DFT results

Cu1 Ga1 S3 Zn1 (space group C222₁); r2SCAN meta-GGA (remark: the crystal is unstable); exothermicity of the O₂ uptake reaction 4.09 eV per molecule
As3 Tc2 (space group P1̄); HSE06 hybrid DFT; exothermicity of the O₂ uptake reaction 3.89 eV per molecule; O₂ uptake by weight in the first reaction step 32.3 %
Ba1 Sb2 Te4 (space group R3̄m); HSEsol (remark: the crystal is unstable); exothermicity of the O₂ uptake reaction 6.68 eV per molecule
Ni1 S4 W1 (space group Ibam); r2SCAN+rVV10 (remark: the crystal is unstable); exothermicity of the O₂ uptake reaction 5.42 eV per molecule